r²SCAN+rVV10 predicts that a freestanding (110)-oriented ZrO2 thin film 8 cation layers thick, cut from the ferroelectric orthorhombic Pca2_1 phase (polar axis c, with 1 NH3 taken up on each face per 37 Å² cell) (remark: not checked against measurements) has a diagonal component of the surface stress tensor along the 5.08 Å cell edge (tension positive) of -1.91 N/m, a transverse surface stress (90° to the 5.08 Å cell axis, tensile > 0) of 0.65 N/m and a magnitude of the shear component of the surface stress along the 5.08 Å axis of 0.01 N/m.